Simulation summary

Rb7Ce3EuGdS12 (P2), (131) surface by r2SCAN+rVV10 => surface energy σ 0.45 J m⁻²
Ga3 Ge5 Hf6 Si2 Te2 (I$\bar{4}$m2) by r2SCAN+rVV10 => E$_{form}$ -0.61 eV per atom
MnCo (P4mm) by RPBE (remark: on (001)) => DFT-RPBE potential of zero charge (pzc) -1.27 V, RPBE electric double-layer capacitance 19.5 μF/cm²
FeB-type zirconium monogermanide by r2SCAN meta-GGA => density 7.23 g cm⁻³, energy relative to the most stable decomposition products -27 meV atom⁻¹, E$_{coh}$ 5.66 eV per atom, density of states at the Fermi level 0.17 per eV per atom
Al1 B24 Co35 Y12 (Cmmm) by r2SCAN meta-GGA (remark: the magnetic order is undecided) => net spin moment 0.02 μB per atom
Co1 Cu1 Li4 Ni2 Sn4 (P2$_{1}$/m), (10$\bar{2}$) facet by r2SCAN meta-GGA => vacuum work function 3.37 eV
Cd3Zn7Cl16 (Pm) by r2SCAN+rVV10 => bulk modulus K 19 GPa
Al1 C1 Ca1 (R$\bar{3}$m), (0001) facet by r2SCAN+rVV10 => surface energy σ 0.88 J m⁻²
Cu1 I2 In1 (I$\bar{4}$2d), (213) facet by r2SCAN+rVV10 => surface energy σ 0.19 J m⁻²
Mg2Cr8Ir4Pd9Ag (P4/mmm) by r2SCAN meta-GGA => maximum atomic magnetic moment μ$_{max}$ 2.96 μ_B, ferromagnetic stabilization energy relative to the lowest competing magnetic order -271 meV per magnetic atom
O20 Sn3 Ta7 (Cc) by r2SCAN meta-GGA => cell volume per atom 13.1 Å3/atom
Ba2 Hf1 S4 (I4/mmm) by HSE06 hybrid DFT => computed minimum direct band gap 1.79 eV, computed band gap including spin-orbit coupling 1.63 eV
Mg10 O13 V2 (P$\bar{1}$) by r2SCAN meta-GGA => E$_{form}$ -2.88 eV per atom
MgBeC (P63/mmc) by the study of doping limits (r2SCAN, against HSE06's band edges) => p-type doping limit above the VBM -0.46 eV, n-type Fermi-level pinning position below the conduction band edge -0.10 eV
Ga4 Li3 Sb1 Te6 (R3) by derived from HSE06, and from the study of doping limits (r2SCAN, against HSE06's band edges) => Fermi energy range ΔE$_{F}$ between the two doping limits 1.12 eV
LiB4N4 (C2/m), (301) surface by r2SCAN+rVV10 => surface energy σ 0.38 J m⁻²
Ga4 Se3 Te1 (P3m1) by vdW-DF-cx => density 5.15 g cm⁻³, energy relative to the most stable decomposition products 23 meV atom⁻¹
SiAs2O5 (P21), (001) surface by r2SCAN meta-GGA => ionization potential 6.32 eV
Cd7 Cu1 Ga1 Mg23 O32 (Cm) by r2SCANh => computed band gap including spin-orbit coupling 0.91 eV, density 4.10 g cm⁻³, energy relative to the most stable decomposition products 125 meV atom⁻¹
Al1 Cu1 Zn1 (F$\bar{4}$3m), (211) facet by r2SCAN meta-GGA => surface energy σ 1.01 J m⁻²
B8 Na2 Ta3 (R$\bar{3}$m) by r2SCAN meta-GGA => E$_{form}$ -0.50 eV per atom
SnV6O12 (R-3) by r2SCAN meta-GGA (remark: the magnetic order is undecided) => maximum atomic magnetic moment μ$_{max}$ 1.33 μ_B, net magnetization 0.61 T, Fermi-level spin polarization magnitude 100 %, ferromagnetic stabilization energy relative to the lowest competing magnetic order 1 meV per magnetic atom
Al10 Fe4 Ni5 (P4/m), (100) facet by r2SCAN meta-GGA => vacuum work function 4.28 eV
Na2La2Mn2AlO10 (I4mm) by r2SCAN meta-GGA (remark: with most of the surface rearranged) => relative area of the {001} form in the equilibrium morphology 36 %
Ca1 La1 P1 Te1 (R3m) by HSE06+D3 => net spin moment 0.00 μB per atom
Ca10Bi4O3 (I4/mmm) by r2SCAN+rVV10 => net spin moment 0.00 μB per atom
Cu24 Ge7 Pb1 (Imm2) by r2SCAN meta-GGA => bulk modulus K 137 GPa
Ru3Zn2 (P-3m1), (0001) surface by r2SCAN meta-GGA => surface energy σ 0.75 J m⁻²
Ti3WGe4Sb4 (P4mm) by r2SCAN meta-GGA => cell volume per atom 18.5 Å3/atom
Cu1 Li11 Mo6 O24 (P1), (010) facet by r2SCAN meta-GGA => surface energy σ 0.51 J m⁻²
Mg3 Mn2 N10 Ti5 (Cm) by r2SCAN meta-GGA => maximum atomic magnetic moment μ$_{max}$ 3.57 μ_B, ferromagnetic stabilization energy relative to the lowest competing magnetic order -27.9 meV per magnetic atom
CuAl3Si2O9 (Cm) by r2SCAN+U+rVV10 => shear modulus G 35 GPa, elastic modulus (E) 90 GPa